Calculated properties

With harmonic transition-state theory on rev-vdW-DF2, we obtain for the reaction CN* → C* + N* on Co/Si-terminated CoSi(100) (remark: this method missed its lab check on barriers; the surface itself rearranges) a log10 of the backward rate constant in s⁻¹ (300 °C, per site at unit coverages) of 2.7.
Calculations on a Zn atom (neighbours O at 1.87, 1.94, 2.01 and 2.14 Å; nearest metal Ga at 2.90 Å) in amorphous InGaZnO4 of low density (5.53 g/cm³) (defect-free, quenched sample 6) with LAK ΔSCF on r2SCAN geometries (remark: not checked against measurements; a learned potential made the glass) yield a core-level Zn 2p binding-energy shift (relative to its element's mean in the defect-free film) of 0.35 eV.
Calculations on La_Hf at the 180° domain wall on (110) in polar orthorhombic Hf0.5Zr0.5O2 (space group Pca2_1) (with the tetragonal pattern reversed and the polar layers in register, cations ordered in planes that alternate along c, charge -1, defect at (0, 0, 0) of the non-polar parent's cell, one defect per 74 Å² of wall, wall moving with oxygen crossing the cation plane) with LDA on r2SCAN+rVV10 geometries (remark: not checked against measurements; depends on the cell's width) yield a barrier for the same area of wall without the defect of 0.257 eV.
Calculations on acetylacetone (enol) adsorbed on fluorinated bixbyite Y2O3(111), with 3.1 bridging F per nm² (adsorbed without dissociation, 0.52/nm²) with r2SCAN+rVV10 (remark: at best metastable, as a reacted form is lower in r2SCAN+rVV10) yield a deformation energy of the surface of 1.30 eV, a deformation energy of the adsorbate of 2.23 eV, an interaction energy of the deformed adsorbate and surface of -5.16 eV and a nonlocal dispersion term of the adsorption energy of -0.49 eV.
With r2SCAN on r2SCAN+rVV10 geometries, we obtain for a slab model of the tetragonal HfO2 (001) surface (P42/nmc, free-standing, 6 cation layers) (indexing cell 3.6 Å × 3.6 Å × 5.2 Å, HCl uptake of 1 per 25 Å² per side) (remark: not checked against measurements) an energy of the crystal that it was cut from relative to the bulk monoclinic (P21/c) phase of 147.5 meV per cation.
Calculations on the band of the Mo-O stretch of O bonded to Mo and Si (mixed with the Si-O stretch of O bonded to Mo and Si; one mode per cell) at the reacting site after the step O-MoCl4* + H2O → O-MoCl3(OH)* + HCl (earlier: MoCl5 binds at O-H and loses Cl as HCl) on α-cristobalite SiO2(101) with a single-silanol density of 4.9 nm⁻² (1.6 nm² surface cell) with rev-vdW-DF2 (remark: such values missed their lab check in r2SCAN+rVV10; the product may have lower forms) yield a harmonic wavenumber of 946 cm-1.
With r2SCAN+rVV10, we obtain for H2Se adsorption on OH- and H-covered Si(100)-2×1, one OH and one H per dimer, all OH on the same side of the row (adsorbed without dissociation, 0.85/nm²) a shortest hydrogen bond (O-H···Se, from the surface's H to the acceptor) of 2.41 Å and a largest change in Se-H bond length on adsorption of 0.014 Å.
With ωB97X-D3(BJ), we obtain for the gas-phase silylation Al(CH3CH(CH3)O)(CH3)2 + SiH4 → Al(CH3CH(CH3)O)(SiH3)(CH3) + CH4 a reaction entropy at 298 K and 1 bar of -13.4 J/(mol K) and a zero-point contribution to the reaction enthalpy of 7.6 kJ/mol.
Calculations on one He atom in AlN in non-crystalline form (site of lowest insertion energy in one supercell, nearest atom of the unperturbed glass 2.1 Å from its center, tightest contact He–Al 2.53 Å) with rev-vdW-DF2 on r2SCAN+rVV10 geometries (remark: not checked against measurements; a learned potential made the glass; bonds of the glass change) yield a solution energy (from the free gas, negative if bound) of 0.39 eV.
Calculations on the elementary step *Rh(CH2CHCH2)2 + *H → *Rh(CH2CHCH2) + *CH3CHCH2 on the Si-terminated RhSi(011) surface (MnP structure, b < a < c) with RPBE//rev-vdW-DF2 (remark: the saddle is only one stage's, and another may be higher; DFT didn't follow the whole path) yield an activation barrier from the separately adsorbed reactants of 0.65 eV.
Calculations on Si2W (#139) (C11b structure, uniaxial tension along [100], all other stress components relaxed) with r2SCAN meta-GGA yield a Young's modulus (at small strain) of 419 GPa.
With r2SCAN+rVV10, we obtain for the reaction Si-OH + NH3 → Si-NH2 + H2O of one molecule with one Si-OH bond in SiO2 (amorphous, Si:OH = 6:1, model formula Si36O75H6) (at one 1.61 Å bond picked for a low transition state, with the attacked Si bonded to 4 O, and the leaving O to 1 H and 1 Si at an angle of 131° to the bond, before the molecule comes) (remark: the glass is a bond-switching model) a Bader charge of the attacked Si of 3.25 e and a Bader charge of the leaving O of -1.50 e.